Calculated properties

r²SCAN+rVV10 run on trigonal Ag5Mg5Sb in P3m1, trigonal finished: shear modulus G = 29 GPa, Young's modulus = 76 GPa
DFT (r2SCAN) run on wurtzite CdO in P63mc finished: shear modulus G = 15 GPa, Young's modulus = 44 GPa
r²SCAN+U run on tetragonal MnZn4O5 in I-4, tetragonal finished: shear modulus G = 37 GPa, Young's modulus = 102 GPa
r²SCAN+rVV10 run on tetragonal HgTl2S4 in I-4, tetragonal finished: shear modulus G = 14 GPa, Young's modulus = 36 GPa
DFT (r2SCAN) run on orthorhombic TaAgTeO6 in Imma, orthorhombic finished: shear modulus G = 86 GPa, Young's modulus = 214 GPa
DFT (r2SCAN) run on trigonal Si7P9H3 in P3, trigonal finished: shear modulus G = 21 GPa, Young's modulus = 48 GPa
DFT (r2SCAN) run on orthorhombic WYN3 in Pnma, orthorhombic finished: shear modulus G = 63 GPa, Young's modulus = 165 GPa
DFT (r2SCAN) run on orthorhombic Al9Co3Nd2 in Cmcm, orthorhombic finished: shear modulus G = 78 GPa, Young's modulus = 190 GPa
DFT (r2SCAN) run on cubic PdP2 in Pa-3, cubic finished: shear modulus G = 99 GPa, Young's modulus = 244 GPa
DFT (r2SCAN) run on monoclinic Zn13Sb10 in C2, monoclinic finished: shear modulus G = 34 GPa, Young's modulus = 84 GPa
DFT (r2SCAN) run on cubic Mg4B6O12S in I-43m, cubic finished: shear modulus G = 79 GPa, Young's modulus = 206 GPa
DFT (PBEsol) run on CaZr2N3 in P-3m1 finished: shear modulus G = 147 GPa, Young's modulus = 355 GPa
DFT (r2SCAN) run on cubic WTiSr2O6 in Fm-3m, cubic finished: shear modulus G = 105 GPa, Young's modulus = 266 GPa
DFT (r2SCAN) run on Cu2ZnTiTe4 in P31 finished: shear modulus G = 21 GPa, Young's modulus = 51 GPa
DFT (r2SCAN) run on hexagonal Os3Sc2Si in P63/mmc, hexagonal finished: shear modulus G = 71 GPa, Young's modulus = 193 GPa
DFT (r2SCAN) run on tetragonal In2Y in I41/amd, tetragonal finished: shear modulus G = 34 GPa, Young's modulus = 85 GPa
r²SCAN+rVV10 run on rhombohedral Ir2Si3Te3 in R-3, rhombohedral finished: shear modulus G = 78 GPa, Young's modulus = 192 GPa
DFT (r2SCAN) run on monoclinic AuSbS2 in C2/c, monoclinic finished: shear modulus G = 5 GPa, Young's modulus = 14 GPa
DFT (PBEsol) run on ScMoN2 in P63/mmc finished: shear modulus G = 120 GPa, Young's modulus = 316 GPa
r²SCAN+rVV10 run on LiBa2InTe3 in P-3m1 finished: shear modulus G = 18 GPa, Young's modulus = 44 GPa
DFT (r2SCAN) run on CoGa in R-3 finished: shear modulus G = 84 GPa, Young's modulus = 217 GPa
r²SCAN+rVV10 run on Rb12Th6Se19 in P1 finished: shear modulus G = 14 GPa, Young's modulus = 36 GPa
DFT (r2SCAN) run on trigonal Mg2SnCN4 in P-3m1, trigonal finished: shear modulus G = 46 GPa, Young's modulus = 126 GPa
DFT (r2SCAN) run on orthorhombic PtPdNd2O5 in Pna21, orthorhombic finished: shear modulus G = 32 GPa, Young's modulus = 86 GPa
DFT (r2SCAN) run on orthorhombic SnPtO4 in Cmmm, orthorhombic finished: shear modulus G = 75 GPa, Young's modulus = 202 GPa
DFT (r2SCAN) run on cubic BiAgBa2 in Fm-3m, cubic finished: shear modulus G = 17 GPa, Young's modulus = 43 GPa
r²SCAN+rVV10 run on RbPd2Te3 in R-3m finished: shear modulus G = 13 GPa, Young's modulus = 33 GPa
DFT (r2SCAN) run on AgAl3 in Pm-3m finished: shear modulus G = 29 GPa, Young's modulus = 80 GPa
r²SCAN+rVV10 run on hexagonal BN finished: shear modulus G = 100 GPa, Young's modulus = 245 GPa; vs lab value: Young's modulus = 33.9 GPa (hexagonal, ceramic, 297 K, hot-pressed, 97% BN, perpendicular to molding pressure); BN (cubic, F-43m): shear modulus = 405 GPa (polycrystal, 298 K)
r²SCAN+rVV10 run on orthorhombic CdN2H6Cl2 in Cmm2, orthorhombic finished: shear modulus G = 11 GPa, Young's modulus = 29 GPa
DFT (r2SCAN) run on La2Sn2O5S2 in I4/mmm finished: shear modulus G = 51 GPa, Young's modulus = 133 GPa
DFT (r2SCAN) run on rhombohedral SnO in R-3, rhombohedral finished: shear modulus G = 10 GPa, Young's modulus = 27 GPa